Simulation summary

Al4Co2CuNi in Amm2, orthorhombic, neutral vacancy on the copper sublattice, pure-element reservoirs, 32-atom supercell
functional: GGA-PBEsol
E_form: 0.2 eV

Mn2RhSe4 in P1, triclinic, neutral vacancy on the selenium sublattice (next to 4 Mn and 1 Rh), pure-element reservoirs, 35-atom supercell
functional: GGA-PBEsol
E_form: 1.9 eV

MgPt3O8 in R-3m, neutral Cu interstitial, 48-atom cell, from the pure elements
functional: r2SCAN+D3(BJ)
E_form: -1.8 eV

PdPt6Ru in P4/mmm, tetragonal, neutral vacancy on the platinum sublattice (next to 2 Pd, 8 Pt and 2 Ru), pure-element reservoirs, 32-atom supercell
functional: r2SCAN-L
remark: doubtful: it includes the strain energy of another functional's geometry
E_form: 0.8 eV

PtAgF6 in R-3, neutral H interstitial, 32-atom cell, from the pure elements
functional: r2SCAN+SOC
remark: doubtful: it includes the strain energy of another functional's geometry
E_form: -1.6 eV

Cu2Si2U in P4/nmm, tetragonal, neutral copper antisite on the uranium site, pure-element reservoirs, 30-atom supercell
functional: GGA-PBEsol
E_form: 2.5 eV

Cu3TiZn4 in P4/mmm, tetragonal, neutral zinc antisite on the titanium site, pure-element reservoirs, 32-atom supercell
functional: GGA-PBEsol
E_form: 0.7 eV

CaLa2Si2 in P4/mbm, tetragonal, neutral boron interstitial defect, pure-element reservoirs, 30-atom supercell
functional: DFT-LDA
remark: doubtful: it includes the strain energy of another functional's geometry
E_form: 1.1 eV

Ca2Ni3P4 in P-4m2, neutral P vacancy (3-fold site), 36-atom cell, from the pure elements
functional: HSE06 hybrid DFT
remark: doubtful: it includes the strain energy of another functional's geometry
E_form: 1.8 eV

Ba3LiNb2O9 in P-3m1, trigonal, neutral lithium antisite on the niobium site, pure-element reservoirs, 30-atom supercell
functional: HSE06 hybrid DFT
remark: doubtful: it includes the strain energy of another functional's geometry
E_form: 15.3 eV

AsBiCd2Cs2 in P4mm, tetragonal, neutral vacancy on the arsenic sublattice, pure-element reservoirs, 24-atom supercell
functional: GGA-PBEsol
E_form: 1.9 eV

AlCoTi2 in I4/mmm, tetragonal, neutral vacancy on the aluminum sublattice, pure-element reservoirs, 32-atom supercell
functional: r2SCAN meta-GGA
remark: doubtful: the cells may be in different spin or electronic states, so their differences needn't come from the stated change
E_form: 3.9 eV

AsPd2 in Cc, monoclinic, neutral palladium antisite on the arsenic site (8-fold site), 36-atom supercell, As-rich conditions
functional: PET-OMAD-S (machine-learned potential)
E_form: 1.9 eV

Ba5BiGe2 in I4/mcm, tetragonal, neutral germanium self-interstitial, pure-element reservoirs, 32-atom supercell
functional: HSE06 hybrid DFT
remark: doubtful: it includes the strain energy of another functional's geometry
E_form: 0.3 eV

AlCr3Hf2 in R-3m, rhombohedral, neutral vacancy on the aluminum sublattice, pure-element reservoirs, 24-atom supercell
functional: GGA-PBEsol
E_form: 3.6 eV

MgS7Zn6 in R3m, rhombohedral, neutral vacancy on the zinc sublattice (site 4 of 6), pure-element reservoirs, 42-atom supercell
functional: optB86b-vdW
remark: doubtful: it includes the strain energy of another functional's geometry
E_form: 4.2 eV

C8NbTa6W in Immm, orthorhombic, neutral vacancy on the tantalum sublattice (site 1 of 3), pure-element reservoirs, 32-atom supercell
functional: DFT-LDA
remark: doubtful: it includes the strain energy of another functional's geometry
E_form: 4.8 eV

Cu14SnZn in Amm2, orthorhombic, neutral vacancy on the copper sublattice (site 5 of 7), pure-element reservoirs, 48-atom supercell
functional: r2SCAN meta-GGA
E_form: 1.3 eV

NaSr2LaS4 in P2/m, neutral Na-on-La antisite, 32-atom cell, from the pure elements
functional: GGA-PBEsol
E_form: 6.0 eV

Au6CrIn in P4/mmm, tetragonal, neutral chromium antisite on the indium site, pure-element reservoirs, 32-atom supercell
functional: PET-OMat-S (machine-learned potential)
remark: not the ground state
E_form: 0.7 eV

Pd3SiSr3 in P-1, triclinic, neutral vacancy on the silicon sublattice, pure-element reservoirs, 28-atom supercell
functional: r2SCAN meta-GGA
E_form: 2.0 eV

AlIn4P2Sb3 in P1, triclinic, neutral hydrogen interstitial defect, pure-element reservoirs, 30-atom supercell
functional: PBEsol+D3(BJ)
remark: doubtful: it includes the strain energy of another functional's geometry
E_form: 0.8 eV

MgPd4ScSn2 in R-3m, rhombohedral, neutral magnesium antisite on the scandium site, pure-element reservoirs, 32-atom supercell
functional: SevenNet-l3i5 (machine-learned potential)
E_form: 0.8 eV

In4GaAs5 in I-4, neutral As vacancy (next to 4 In), 40-atom cell, from the pure elements
functional: r2SCAN meta-GGA
E_form: 3.0 eV

Ta2Pt9Ni in P4/mmm, neutral Pt-on-Ta antisite, 24-atom cell, from the pure elements
functional: SevenNet-0 (machine-learned potential)
E_form: 2.5 eV

Ga7PdY2 in P4mm, tetragonal, neutral vacancy on the yttrium sublattice (next to 16 Ga), pure-element reservoirs, 30-atom supercell
functional: PET-MAD-S 1.6 (machine-learned potential)
E_form: 2.6 eV

BaGaZn in Pnma, orthorhombic, neutral gallium antisite on the zinc site, pure-element reservoirs, 24-atom supercell
functional: r2SCAN meta-GGA
E_form: -0.6 eV

In2GaP3 in Pmm2, neutral In-on-P antisite (site 1 of 4), 24-atom cell, from the pure elements
functional: SCAN+rVV10
remark: doubtful: it includes the strain energy of another functional's geometry
E_form: 2.6 eV

AlAsSe3 in C2/m, monoclinic, neutral vacancy on the selenium sublattice (next to 2 As), pure-element reservoirs, 30-atom supercell
functional: MACE-MPA-0+D3(BJ) (machine-learned potential)
E_form: 1.3 eV

CdLiPSe4 in I-4, tetragonal, neutral cadmium antisite on the lithium site, pure-element reservoirs, 35-atom supercell
functional: HSE06 hybrid DFT
remark: doubtful: it includes the strain energy of another functional's geometry
E_form: 2.7 eV

La3PdAl3Si2 in P31m, neutral N interstitial, 27-atom cell, from the pure elements
functional: OFR2
remark: doubtful: it includes the strain energy of another functional's geometry
E_form: -1.9 eV

Ba3NbO9Sc2 in P-3m1, trigonal, neutral hydrogen interstitial defect, pure-element reservoirs, 30-atom supercell
functional: GGA-PBEsol
E_form: -1.7 eV